Simulation summary

| compound | space group | case | method | remark | result |
|---|---|---|---|---|---|
| zircon-type HfSiO₄ | - | vacancy–B complex (V_O–B_Si), most stable geometry for each charge state | HSEsol | not checked against measurements | Ω_rel for q = +2 with EF at the valence-band maximum -1.7 Å³; Ω_rel for q = +2 with EF at the conduction-band minimum 5.5 Å³ |
| AlN | - | S in an interstitial position, lowest-energy state along the hop path | r²SCAN | depends on the cell's size; a rival form or path lies close; not checked against measurements | Ω_rel for q = -2 with EF at the valence-band maximum 21.5 Å³; Ω_rel for q = -2 with EF at the conduction-band minimum 8.0 Å³ |
| rocksalt TiC | - | substitutional Cu impurity at the Ti site | PBEsol | not checked against measurements | defect relaxation volume -0.9 Å³; formation energy sensitivity to equibiaxial tensile strain in the (001) plane, ∂E_form/∂ε 22 meV/%; dE_f/dε (uniaxial stress ∥ [100], tensile ε > 0) 9 meV/% |
| Au | - | substitutional Pt atom | r²SCAN | the same calculation in PBEsol missed its lab check | defect relaxation volume -2.6 Å³; formation energy sensitivity to equibiaxial tensile strain in the (111) plane, ∂E_form/∂ε 13 meV/%; dE_f/dε (uniaxial stress ∥ [100], tensile ε > 0) 2 meV/% |
| low quartz (SiO₂) | - | H–C complex (Hᵢ–C_Si), most stable geometry for each charge state | DD-r2SCAN | not checked against measurements | Ω_rel for q = -1 with EF at the valence-band maximum -2.0 Å³; Ω_rel for q = -1 with EF at the conduction-band minimum -22.7 Å³; slope of defect formation energy vs. (001) biaxial tensile strain, charge state -1, Fermi level at VBM 23 meV/%; dE_f/dε for uniaxial stress ∥ [100] (ε > 0 in tension, q = -1, EF = E_VBM, min. over orientations) -21 meV/%; upper limit over orientations of the formation energy vs. tensile strain slope, uniaxial stress along [100], charge -1, Fermi energy at the valence band edge 41 meV/% |
| RuSi | Pm3̄m, #221 | Si self-interstitial, interstitial void site, not a split interstitial, lowest-energy configuration found | r²SCAN | - | relaxation volume in a 108-site supercell 24.8 Å³ |
| Ta | Im3̄m, #229 | migration of the O interstitial, highest-energy TS for 3D migration, O neighbors: 4 Ta | r²SCAN | rough, from a coarse k-mesh | defect relaxation volume 9.6 Å³ |
| zincblende BAs | - | H–vacancy complex (Hᵢ–V_B), most stable geometry for each charge state | DD-r2SCAN | not checked against measurements | relaxation volume in charge state 0 3.5 Å³; rate of change of formation energy with (001) in-plane biaxial tensile strain at charge 0 -49 meV/%; strain derivative of the defect formation energy for uniaxial stress along [110] (tensile strain positive), charge state 0, minimum over defect orientations -51 meV/%; strain sensitivity of the defect formation energy under [110] uniaxial tensile stress, signed maximum over orientations (q = 0) 3 meV/% |
| monoclinic ZrO₂ | P2₁/c, #14 | substitutional Au impurity at the Zr site, most stable geometry for each charge state | DD-r2SCAN | not checked against measurements | Ω_rel for q = +1 with EF at the valence-band maximum 0.0 Å³; Ω_rel for q = +1 with EF at the conduction-band minimum 0.3 Å³; slope of defect formation energy vs. (001) biaxial tensile strain, charge state +1, Fermi level at VBM 120 meV/%; formation energy change per unit tensile strain under [100] uniaxial stress, q = +1, EF at the valence band maximum 22 meV/% |
| HfSi | Pnma | Hf vacancy | r²SCAN | - | relaxation volume in a 192-site supercell -2.4 Å³; shortest vacancy–Si distance 2.59 angstrom |
| GaN | - | substitutional As impurity at the Ga site, most stable geometry for each charge state | DD-r2SCAN | not checked against measurements | relaxation volume in charge state 0 5.8 Å³; rate of change of formation energy with (001) in-plane biaxial tensile strain at charge 0 11 meV/%; strain derivative of the defect formation energy under uniaxial tension along [100], charge state 0 4 meV/% |
| bixbyite In₂O₃ | Ia3̄, #206 | vacancy–N complex (V_O–N_O), lowest-energy state along the hop path | PBEsol | a rival form or path lies close; not checked against measurements | Ω_rel for q = +1 with EF at the valence-band maximum 4.3 Å³; Ω_rel for q = +1 with EF at the conduction-band minimum 9.6 Å³ |
| Si | - | substitutional Co atom, most stable geometry for each charge state | HSEsol | - | Ω_rel for q = -2 with EF at the valence-band maximum -1.7 Å³; Ω_rel for q = -2 with EF at the conduction-band minimum 3.7 Å³; slope of defect formation energy vs. (001) biaxial tensile strain, charge state -2, Fermi level at VBM 13 meV/%; formation energy change per unit tensile strain under [110] uniaxial stress, q = -2, EF at the valence band maximum 6 meV/% |
| 4H-SiC | - | H–O complex (Hᵢ–O_C), most stable geometry for each charge state | r²SCAN | not checked against measurements | Ω_rel for q = +1 with EF at the valence-band maximum 3.6 Å³; Ω_rel for q = +1 with EF at the conduction-band minimum 3.9 Å³; slope of defect formation energy vs. (001) biaxial tensile strain, charge state +1, Fermi level at VBM -144 meV/%; dE_f/dε for uniaxial stress ∥ [100] (ε > 0 in tension, q = +1, EF = E_VBM, min. over orientations) -155 meV/%; upper limit over orientations of the formation energy vs. tensile strain slope, uniaxial stress along [100], charge +1, Fermi energy at the valence band edge 4 meV/% |
| B20 CoSi | - | substitutional Ge impurity at the Co site | PBEsol | not checked against measurements | defect relaxation volume 8.4 Å³; formation energy sensitivity to equibiaxial tensile strain in the (001) plane, ∂E_form/∂ε -154 meV/%; dE_f/dε (uniaxial stress ∥ [100], tensile ε > 0) -55 meV/% |
| α-BeO | - | vacancy–vacancy complex (V_O–V_O), most stable geometry for each charge state | r²SCAN | not checked against measurements | Ω_rel for q = +1 with EF at the valence-band maximum -0.3 Å³; Ω_rel for q = +1 with EF at the conduction-band minimum 7.6 Å³; slope of defect formation energy vs. (001) biaxial tensile strain, charge state +1, Fermi level at VBM 64 meV/%; dE_f/dε for uniaxial stress ∥ [100] (ε > 0 in tension, q = +1, EF = E_VBM, min. over orientations) 18 meV/%; upper limit over orientations of the formation energy vs. tensile strain slope, uniaxial stress along [100], charge +1, Fermi energy at the valence band edge 27 meV/% |
| Al4Ca | I4/mmm | Al vacancy, site of multiplicity 4 and symmetry -4m2 | r²SCAN | - | relaxation volume in a 125-site supercell -22.1 Å³ |
| NiAl | Pm-3m | Zr on Al's site | r²SCAN | - | relaxation volume in a 216-site supercell 10.9 Å³; d_min(defect–Ni) 2.56 angstrom; Bader charge of the Zr defect atom 1.47 e |
| rutile SnO₂ | - | vacancy–Ga complex (V_O–Ga_Sn), most stable geometry for each charge state | HSE06 | not checked against measurements | Ω_rel for q = +1 with EF at the valence-band maximum -3.4 Å³; Ω_rel for q = +1 with EF at the conduction-band minimum 5.4 Å³; slope of defect formation energy vs. (001) biaxial tensile strain, charge state +1, Fermi level at VBM 74 meV/%; formation energy change per unit tensile strain under [100] uniaxial stress, q = +1, EF at the valence band maximum 15 meV/% |
| Al₃Nb | I4/mmm, #139 | Al-site vacancy, D0_22 structure, Wyckoff multiplicity 4, site symmetry -4m2 | r²SCAN | - | relaxation volume in a 108-site supercell -2.0 Å³ |
| InGaZnO₄ | P2/m, #10 | O–Si complex (Oᵢ–Si_Ga), ordered cations, ground-state configuration in each charge state | HSE06 | not checked against measurements | Ω_rel for q = +1 with EF at the valence-band maximum 5.5 Å³; Ω_rel for q = +1 with EF at the conduction-band minimum 9.2 Å³; slope of defect formation energy vs. (001) biaxial tensile strain, charge state +1, Fermi level at VBM 72 meV/%; formation energy change per unit tensile strain under [100] uniaxial stress, q = +1, EF at the valence band maximum -18 meV/% |
| AlAs | - | substitutional C impurity at the As site, most stable geometry for each charge state | r²SCAN | not checked against measurements | Ω_rel for q = -1 with EF at the valence-band maximum -28.7 Å³; Ω_rel for q = -1 with EF at the conduction-band minimum -25.6 Å³; slope of defect formation energy vs. (001) biaxial tensile strain, charge state -1, Fermi level at VBM 142 meV/%; formation energy change per unit tensile strain under [110] uniaxial stress, q = -1, EF at the valence band maximum 70 meV/% |
| BN | F4̄3m, #216 | H–vacancy complex (Hᵢ–V_B), most stable geometry for each charge state | r²SCAN | not checked against measurements | relaxation volume in charge state 0 2.3 Å³; rate of change of formation energy with (001) in-plane biaxial tensile strain at charge 0 -87 meV/%; strain derivative of the defect formation energy for uniaxial stress along [110] (tensile strain positive), charge state 0, minimum over defect orientations -57 meV/%; strain sensitivity of the defect formation energy under [110] uniaxial tensile stress, signed maximum over orientations (q = 0) -30 meV/% |
| argutite (GeO₂) | - | substitutional Zn impurity at the Ge site, most stable geometry for each charge state | HSE06 | not checked against measurements | Ω_rel for q = -1 with EF at the valence-band maximum 5.8 Å³; Ω_rel for q = -1 with EF at the conduction-band minimum -2.7 Å³ |
| Ge | - | Li in an interstitial position, most stable geometry for each charge state | DD-r2SCAN | - | Ω_rel for q = +1 with EF at the valence-band maximum 8.8 Å³; Ω_rel for q = +1 with EF at the conduction-band minimum 16.6 Å³; slope of defect formation energy vs. (001) biaxial tensile strain, charge state +1, Fermi level at VBM -53 meV/%; formation energy change per unit tensile strain under [110] uniaxial stress, q = +1, EF at the valence band maximum -26 meV/% |
| L12 Al₃Sc | - | substitutional Co impurity at the Sc site | PBEsol | not checked against measurements | defect relaxation volume -6.3 Å³; local moment of the impurity atom 0.0 μ_B; defect-induced magnetic moment change ΔM 0.0 μ_B; min. slope of formation energy vs. (001) in-plane biaxial tensile strain across orientational variants of the defect 29 meV/%; upper bound over defect orientations of the formation energy change per unit tensile biaxial strain in the (001) plane 113 meV/%; minimum ∂E_form/∂ε over orientations, uniaxial tension along [100] with lateral relaxation -23 meV/% |
| alpha-Al2O3 | R-3c | Cl on O's site next to a vacancy of O, in the lowest form on its migration path | HSE06 | a rival form or path lies close; not checked against measurements | Ω_rel for q = +1 with EF at the valence-band maximum 9.6 Å³; Ω_rel for q = +1 with EF at the conduction-band minimum 17.9 Å³ |
| fcc Ir | Fm-3m | Sn on Ir's site | r²SCAN | the same calculation in PBEsol missed its lab check | defect relaxation volume 4.8 Å³; formation energy sensitivity to equibiaxial tensile strain in the (111) plane, ∂E_form/∂ε -169 meV/%; dE_f/dε (uniaxial stress ∥ [100], tensile ε > 0) -50 meV/% |
| β-Ga2O3 | C2/m | Ag on Ga's site, in its lowest form at each charge | r²SCAN | not checked against measurements | Ω_rel for q = -1 with EF at the valence-band maximum 10.4 Å³; Ω_rel for q = -1 with EF at the conduction-band minimum 3.2 Å³ |
| GaAs | - | vacancy–Y complex (V_Ga–Y_Ga), lowest-energy state along the hop path | PBEsol | the same calculation in r2SCAN missed its lab check | Ω_rel for q = -3 with EF at the valence-band maximum -5.6 Å³; Ω_rel for q = -3 with EF at the conduction-band minimum -57.0 Å³ |
| rock-salt ZrN | Fm-3m | Cr on Zr's site | RPBE | not checked against measurements | defect relaxation volume -5.0 Å³; local moment of the impurity atom 2.4 μ_B; defect-induced magnetic moment change ΔM 2.2 μ_B; formation energy sensitivity to equibiaxial tensile strain in the (001) plane, ∂E_form/∂ε 116 meV/%; dE_f/dε (uniaxial stress ∥ [100], tensile ε > 0) 48 meV/% |
| W | - | vacancy–Zn complex (V_W–Zn_W), lowest-energy state along the hop path | RPBE | the same calculation in PBEsol missed its lab check | defect relaxation volume -6.6 Å³ |